Simulation summary

We ran r²SCAN-D4//ωB97X-D3(BJ) on gaseous AlMeI (name: iodo(methyl)aluminium) and found that its adiabatic ionization energy is 6.81 eV.
When the gas-phase formation of TiHBr<sub>3</sub> and SiH<sub>3</sub>SiH<sub>2</sub>Br from TiBr<sub>4</sub> and Si<sub>2</sub>H<sub>6</sub> via ligand exchange is calculated with r²SCAN-D4//ωB97X-D3(BJ) (remark: not checked against measurements), the activation enthalpy at 298 K (from separated reactants, singlet path) is 114.0 kJ/mol.